Calculated properties

The (02-21) surface plane of O3 Te1 (space group R-3c) was studied in r2SCAN+rVV10, where its surface energy equals 1.68 J/m².
Within r2SCAN+rVV10, the (102) surface plane of Ga1 Ge2 In1 Sn1 Te1 (space group Pmma) is found to have a surface energy of 0.76 J/m².
The (110) surface plane of In1 Ti1 V2 (space group Fm-3m) was studied in r2SCAN meta-GGA, where its surface energy equals 1.67 J/m².
The (11-1) surface plane of Li2 Mn3 O10 Si3 (space group C2/c) was studied in r2SCAN meta-GGA (remark: may be polar), where its surface energy equals 0.97 J/m².
Within r2SCAN+rVV10, the (001) surface plane of Al2 Mg1 Se4 (space group P-42m) is found to have a surface energy of 0.68 J/m².
The (100) surface of Cs4SiTe4 (space group P-43m) was studied in r2SCAN+rVV10, where its surface energy equals 0.11 J/m².
Within r2SCAN meta-GGA, the (102) surface plane of ordered Mg0.25Zn0.75O (space group I-42m) is found to have a surface energy of 1.25 J/m².
The (10-11) surface plane of B4 C3 Ti3 W2 (space group P-6m2) was studied in r2SCAN meta-GGA, where its surface energy equals 2.98 J/m².
Within r2SCAN meta-GGA, the (110) surface plane of Bi1 Ca1 Na1 (space group P4/nmm) (remark: may be polar) is found to have a surface energy of 0.62 J/m².
The (01-11) surface plane of alarsite (AlAsO4) was studied in r2SCAN+rVV10, where its surface energy equals 1.14 J/m².
The (001) surface of Rb2Au3In (space group Pmma) was studied in r2SCAN meta-GGA, where its surface energy equals 0.43 J/m².
The (101) surface plane of Ag1 As1 Mo2 S3 (space group Pm) was studied in r2SCAN+rVV10 (remark: may be polar), where its surface energy equals 1.08 J/m².
The (110) surface plane of N1 Ni3 Sn1 (space group Pm-3m) (NM calculation) was studied in r2SCAN meta-GGA, where its surface energy equals 0.86 J/m².
Within r2SCAN meta-GGA, the (100) surface of chalcopyrite BeSiAs2 (space group I-42d) is found to have a surface energy of 1.11 J/m².
Within r2SCAN meta-GGA, the (102) surface plane of Cd1 Co2 Li1 Mn4 S8 (space group P-42m) is found to have a surface energy of 0.62 J/m².
Within r2SCAN+rVV10, the (11-20) surface plane of Co1 H1 O2 (space group R3m) (NM calculation) is found to have a surface energy of 2.46 J/m².
Within r2SCAN meta-GGA, the (11-20) surface plane of Fe4 Mn1 Nb2 Zr1 (space group R3m) is found to have a surface energy of 2.46 J/m².
Within r2SCAN meta-GGA, the (101) surface plane of Au1 Co1 Mn4 (space group P4_2/mmc) is found to have a surface energy of 1.67 J/m².
The (011) surface plane of In1 Sb1 Sn3 (space group Imma) was studied in r2SCAN+rVV10, where its surface energy equals 0.58 J/m².
The (210) surface plane of Fe1 Ru1 (space group Pm-3m) was studied in r2SCAN meta-GGA, where its surface energy equals 2.86 J/m².
The (111) surface of Ti4Fe3Pd4Sn4 (space group P-43m) was studied in r2SCAN meta-GGA, where its surface energy equals 1.66 J/m².
Within r2SCAN meta-GGA, the (311) surface plane of Mg1 Mn1 Sc4 (space group F-43m) is found to have a surface energy of 1.19 J/m².
The (10-13) surface plane of B12 Ru3 V5 (space group P-6m2) was studied in r2SCAN meta-GGA, where its surface energy equals 2.83 J/m².
The (051) surface plane of H6 Sr1 Th2 (space group Immm) was studied in r2SCAN meta-GGA, where its surface energy equals 0.94 J/m².